Calculated properties

| crystal | space group | system | method | remark | result |
|---|---|---|---|---|---|
| amorphous InGaZnO4 | - | O atom (bonded to 1 Ga and 3 Zn; 3.02 Å from the defect) at interstitial H (charge -1; as H on metal; nearest metals Zn at 1.6 Å, Ga at 1.8 Å, Ga at 2.7 Å, In at 3.1 Å and Ga at 3.3 Å) | r²SCAN | not checked against measurements; a learned potential made the glass; usually not the lowest form at this charge; without the cell's charged background, about 0.2 eV higher per unit of positive charge; with the core hole its sign may differ | initial-state O 1s core-level binding energy shift relative to the O average in the defect-free film 0.20 eV; initial-state contribution to the O 1s binding energy shift, referenced to the same atom with no defect present -0.07 eV |
| H-passivated Si(110) | - | reaction GeH2(g) + H* → GeH3* (insertion in a surface bond) at a surface Si atom, 1.25 nm² surface cell | r²SCAN+rVV10 | - | zero-point energy correction to the activation energy from the adsorbed state -0.03 eV; zero-point energy correction to the transition-state energy relative to the separated reactants 0.06 eV; zero-point energy correction to the adsorption energy before reaction 0.09 eV; difference in zero-point energy between the product and the separated reactants (product minus reactants) 0.14 eV |
| N2H4 adsorbed on Ir(111) precovered with 13.6 F per nm² | - | 1.03 nm² cell | rev-vdW-DF2 | - | Bader charge on the adsorbate (net) 0.62 e; work function shift upon adsorption -1.24 eV; highest harmonic vibrational frequency of the adsorbate 3283 cm⁻¹ |
| pair of neutral B and Pt atoms in vacuum | - | head-on impact, CM-frame energies, lowest electronic state obtained | scalar-relativistic ωB97M-V | not checked against measurements | turning-point distance for a collision energy of 300 eV 0.626 Å; turning-point distance for a collision energy of 1000 eV 0.4235 Å; turning-point distance for a collision energy of 3000 eV 0.2774 Å |
| gas-phase ion-pair formation e⁻ + SbH2(iPr) → SbH(iPr)⁺ (rearranged) + H⁻ + e⁻ | - | - | PBE0-D3(BJ)//ωB97X-D3(BJ) | not checked against measurements | thermochemical threshold Eth(0 K) 9.70 eV |
| Al0.5Ga0.5N coherently grown on (0001)-oriented GaN | - | Ga atom (bonded to 4 N at 1.96 to 1.97 Å; 6.0 Å into the Al0.5Ga0.5N from the interface at the N face (000-1) of GaN) in a stack | r²SCAN ΔSCF on HSE06 geometries | atoms' shifts narrowly missed their lab check; one small model of the interface; the alloy is an ordered stand-in; includes this model's interface dipole | Ga 2p XPS peak shift toward higher binding energy from the average position inside the GaN 0.20 eV |
| InI(H2O)5²⁺ (aq) | - | octahedral, S = 0 | ωB97M-V/SMD//B3LYP-D4 with no outer waters | - | In–I Wiberg BO 0.93; Wiberg bond index for In–O(aqua) 0.29 |
| a-SiO2/a-InGaZnO4 stack | - | In atom (bonded to 5 O at 2.03 to 2.27 Å; 4.1 Å into the amorphous InGaZnO4 from the interface) in a stack | HSE06 | one small model of the interface | ground-state intrinsic atomic orbital (IAO) charge on the indium atom 1.24 e |
| M-phase (P21/c) Hf0.5Zr0.5O2 (010) film with 6 layers of metal ions and vacuum on both sides | - | hafnium and zirconium in alternating planes, 1 × (replacement of 3 O with 2 N) on each side per 27 Å² surface cell | one-shot HSE06 on r²SCAN+rVV10 orbitals and geometries | not checked against measurements; the k-mesh can miss a band edge | higher of the two faces' vacuum levels minus the valence band edge energy 7.80 eV; surface ionization potential on the side where the vacuum level lies lower 5.73 eV; electron affinity (E_vac − EC), higher-E_vac face 4.58 eV; lower-vacuum-level-side electron affinity 2.50 eV; calculated bandgap energy (counting any surface states) 3.22 eV |
| copper at the coincidence-lattice interface of molybdenum (110) with the titanium-terminated (111) face of TiN | - | 1 solute per 0.98 nm², 14:13 surface unit cell match, twist angle 0.8°, TiN strain 0.2% and -2.7% | r²SCAN | not checked against measurements; an idealized interface, with no sites tried inside the TiN | surface segregation energy, substitutional solute in bulk Mo to the TiN fracture surface, negative if bound -0.81 eV |
| rock-salt Ga0.75Sc0.25N doped with 16.7 at.% In (cation basis) | - | fully relaxed, single Ga28Sc12In8N48 SQS | r²SCAN+rVV10 | - | average Bader charge of Ga 1.70 e; average Bader charge of Sc 1.93 e; average Bader charge of In 1.68 e; average Bader charge of N -1.75 e |
| a free-standing (110) film of 8 cation layers cut from polar orthorhombic (Pca21) ZrO2 | - | polar axis c, with 2 × (O replaced by 2 F) on each face per 37 Å² cell | r²SCAN+rVV10 | not checked against measurements | mean cation Bader charge QB in cation layer 1 from the surface, averaged over the upper and lower faces 2.73 e; mean cation Bader charge QB in cation layer 2 from the surface, averaged over the upper and lower faces 2.69 e; mean cation Bader charge QB in cation layer 3 from the surface, averaged over the upper and lower faces 2.68 e; mean cation Bader charge QB in cation layer 4 from the surface, averaged over the upper and lower faces 2.68 e |
| clean (110)-oriented RuAl surface | - | surface Al atom (bonded to 6 Ru and 2 Al, and to O of the adsorbate; 0.1 Å above the adsorbate-free surface's top heavy atom) beside intact adsorbed acetic acid, surface concentration Γ = 1.00 nm⁻² | r²SCAN ΔSCF on r²SCAN+rVV10 geometries | its lab check passed, but had no case like this; its calibration, in a metal, may not carry over | EB(Al 2p3/2) (EF = 0, calibrated to one experimental line) 72.30 eV |
| short-circuited capacitor of tetragonal P4mm PbTiO3(001) with TiN(001) electrodes | - | 16 cation planes thick, ending in TiO2 below and PbO above, rock-salt TiN strained to fit the film, abrupt single-domain model, polarized away from the top interface, at the interface that the polarization points toward | r²SCAN+rVV10 | not checked against measurements; the electrode is strained by up to 8.1% | distance between the film's outermost cation plane and the first electrode plane 2.06 Å; buckling of the interfacial electrode plane 0.27 Å; areal charge density σ of the nearer electrode half from Bader analysis 2.43 e/nm²; mean Bader charge on the outermost oxygen atoms of the film -1.30 e; maximum vertical offset Δz of the film's O from its outermost cations (positive toward the electrode) -0.08 Å |
| Ru | Fm-3m | Mn on Ru's site at the coherent twin boundary on (111) | PBEsol on r²SCAN geometries | not checked against measurements; this method finds another magnetic state | E_seg at the site nearest the fault plane, negative for binding -0.036 eV; minimum segregation energy among sites near the fault, negative if attractive -0.037 eV |
| gaseous cyclo[CH2CH2CH2CH2CH2CH2CHCH] | - | - | PBE0-D3(BJ) | - | shortest C–H bond 1.090 Å; maximum C-H bond length 1.10 Å; d_min(C-C) 1.330 Å; max. C-C bond length 1.54 Å |
| AlN (aluminum nitride) | - | substitutional Si impurity at the Al site (SiAl), energetically preferred configuration in each charge state | HSE06 | not checked against measurements | lowest diagonal component of the elastic dipole tensor in its principal axes, for charge state -1 and a Fermi level at the valence band edge (positive if it swells the crystal) 1.0 eV; middle eigenvalue of the elastic dipole tensor, charge state -1, EF at the valence band maximum (positive for lattice expansion) 3.8 eV; largest principal value of the elastic dipole tensor in charge state -1 with the Fermi level at the VBM (positive for lattice expansion) 8.5 eV |
| clean tungsten (110) surface | - | reaction [C4H10O3P]H* + Hf(NMe2)4 → [C4H10O3P]Hf(NMe2)3* + HNMe2 (Hf(NMe2)4 = tetrakis(dimethylamido)hafnium) at a full inhibitor layer of butylphosphonic acid (bound by BuPO3H2 → PC4H10O3* + ½ H2; 5.4 per nm²), less one molecule per cell,, 1.48 nm² slab cell, gas phase at 10 Pa | transition-state theory on rev-vdW-DF2//r²SCAN+rVV10 | not checked against measurements; a chelated product may be lower; a product has no bond to the surface, and might desorb; the reference layer relaxed to a lower form; with estimated vibrations | log10 of the backward rate constant (s⁻¹) at 250 °C 10.9 |
| short-circuited MoN(0001)/ZrO2(001)/MoN(0001) capacitor with a polar Pca2_1 film and N-terminated electrodes | - | 8 cation monolayers, single-domain state, abrupt contacts to NiAs-type MoN strained onto the film, P defined relative to centrosymmetric cubic fluorite | TASK on r²SCAN+rVV10 geometries | the same calculation in r2SCAN+rVV10 missed its lab check; the electrode is strained by up to 7.6%; an electrode reconstructed; includes any change in the interface's bonding | change in electron Schottky barrier height on polarization reversal (P away from minus toward the electrode) -1.66 eV |
| orthorhombic Hf0.5Zr0.5O2 between W(001) electrodes with 6.0 more O per nm² | - | Zr atom (bonded to 7 O at 2.08 to 2.60 Å; 3.4 Å from the defect's centre; 2.9 Å into the orthorhombic Hf0.5Zr0.5O2 from the electrode's outer plane that the polarization points towards) at H on O's site (1.1 Å outside the electrode's outer plane that the polarization points towards) in a stack | PBEsol ΔSCF on r²SCAN geometries | atoms' shifts narrowly missed their lab check; one small model of the interface; the stack has a lower, rebuilt form; includes a wider rearrangement of the stack; without the defect, a final state screened by an electron from the metal, up to 1 eV under the poorly screened one; a final state screened by an electron from the metal, up to 1 eV under the poorly screened one | Zr 3d CLS vs. the same atom with the defect absent 0.17 eV; Zr 3d chemical shift due to initial-state effects, relative to the same atom in the defect-free system 0.30 eV; final-state term of ΔEB(Zr 3d) relative to the same atom in the defect-free model -0.13 eV |
| gas-phase reaction TiCl3(SH) → TiCl3 + SH | - | - | PBE0-D3(BJ) | - | r(Ti-S), leaving ligand, reactant geometry 2.254 Å; total Wiberg-Mayer bond order to the dissociating ligand 1.16; relaxed force constant of the dissociating bond 220 N/m; Bader fragment charge of the leaving ligand before dissociation -0.40 e; De to unrelaxed fragments 298 kJ mol⁻¹ |
| Au | Fm-3m | interstitial F (F_i) | GGA-PBEsol | not checked against measurements | formation energy relative to the most stable F site 1.12 eV |
| gaseous YEtCl | - | name: chloro(ethyl)yttrium | ωB97M-V//ωB97X-D3(BJ) | not checked against measurements | IE_ad (rearranged cation structure) 5.67 eV |
| Pd3Be intermetallic | Cmcm | DFT-r2SCAN optimised structure, a0 < c0 < b0 | GGA-PBEsol | - | resistivity–mean free path product for transport along a, constant-λ approximation 9.26 ×10⁻¹⁶ Ω m²; ρ₀λ product along b (constant mean free path approximation) 12.9 ×10⁻¹⁶ Ω m²; ρ₀λ product along c (constant mean free path approximation) 15.4 ×10⁻¹⁶ Ω m²; resistivity × mean free path (constant MFP, based on direction-averaged conductivity) 12.0 ×10⁻¹⁶ Ω m² |
| a stack of α-In2Se3-type Ga2Se3 (fourfold side down), α-In2Se3-type Ga2Se3 (fourfold side up) and α-In2Se3-type Ga2Se3 (fourfold side up) (bottom to top) in AbBcA BaCcB CbAaC stacking | - | sites lettered from the bottom, anions in capitals | rev-vdW-DF2 with spin-orbit coupling | not checked against measurements; rough, as the gap is nearly or fully closed | VBM with respect to the top-side vacuum level (at 0.33 of the way from Γ to M) -4.192 eV; projected weight of the highest-energy valence band state on layer 1 from the bottom 56 %; projected weight of the highest-energy valence band state on layer 2 from the bottom 44 %; projected weight of the highest-energy valence band state on layer 3 from the bottom 0.00 %; E_CBM(Γ) − E_vac (top side) -4.165 eV; layer 1 character of the conduction-band minimum (bottom layer = 1) 2 % |
| gaseous MoCp(OMe)2 | - | name: (cyclopentadienyl)dimethoxomolybdenum | ωB97M-V without VV10//ωB97X-D3(BJ) | not checked against measurements | isotropic static electronic polarizability 19.2 Å³ |
| aqueous HF2⁻ etch step on SiN_x (cage cluster Si4(NH)6, Si-N bond broken at corner SiH-NH, other corners H-passivated) | - | associative alternative to the lowest reaction path identified, at 1 M etchant with 3 more explicit waters | ωB97M-V/C-PCM//B3LYP-D4 | this method missed its lab check; ωB97M-V's Si-N barriers are far below those from measured etch rates | Gibbs free energy barrier at 25 °C (largest rise from the reactants or any preceding minimum) 62.4 kJ mol⁻¹ |
| InN (indium nitride) | P6_3mc | (a+c)-type threading dislocation, Burgers vector 1/3⟨11-23⟩, line along [0001], glide plane (1-100), core structure: 5/7 ring, dipole array with cores 21 Å apart | r²SCAN | the same calculation in HSE06 missed its lab check; the cell has little or no gap, so it may not be converged; bands overlap or are partly filled | highest occupied electronic state referenced to the bulk valence band edge (bulk Eg = 0.08 eV) 0.47 eV; lowest unoccupied level relative to the bulk VBM (bulk band gap 0.08 eV) 0.45 eV |
| Mo5As4 | I4/m | r2SCAN structure | HSE06 | - | resistivity–mean free path product for transport along a, constant-λ approximation 41.7 ×10⁻¹⁶ Ω m²; ρ₀λ product along c (constant mean free path approximation) 9.48 ×10⁻¹⁶ Ω m²; resistivity × mean free path (constant MFP, based on direction-averaged conductivity) 19.6 ×10⁻¹⁶ Ω m² |
| Cd-doped tetragonal (P42/nmc) HfO2 with Cd on 3.12% of cation sites and compensating vacancies on 1.56% of O sites | - | fully relaxed, single Hf31CdO63 SQS | r²SCAN | not checked against measurements; the tetragonal cell has distorted in this method | shortest pseudocubic lattice parameter 5.074 Å; median of the three pseudocubic lattice parameters 5.083 Å; longest edge of the pseudocubic cell 5.209 Å |
| Zr5Al3C (zirconium aluminum carbide) | P6_3/mcm | structure optimized with r2SCAN | HSE06 + Boltzmann transport with a constant relaxation time | the same calculation in r2SCAN missed its lab check on Hall coefficients for a constant mean free path; so anisotropic that a polycrystal's value can lie far from the mean | ordinary Hall coefficient R0 at 295 K in a weak field parallel to a (negative for electron-like carriers) -4.89 ×10⁻¹⁰ m³/C; RH (ordinary, B → 0, B ∥ c, T = 295 K, negative if electron-like) 16.7 ×10⁻¹⁰ m³/C; 295 K ordinary Hall coeff. (low field, avg. over directions, − for electrons, + for holes) 2.32 ×10⁻¹⁰ m³/C |
| polar orthorhombic (Pca21) HfO2 with Ti on 6.25% of the cation sites | - | (111) film at +1% biaxial strain, one quasi-random Hf30Ti2O64 cell, uniform polarization reversal with the polar and spacer layers swapping roles | r²SCAN+rVV10 | - | average volume per cation in the transition-state structure 34.72 Å³; calculated bandgap energy (at the transition state) 3.80 eV |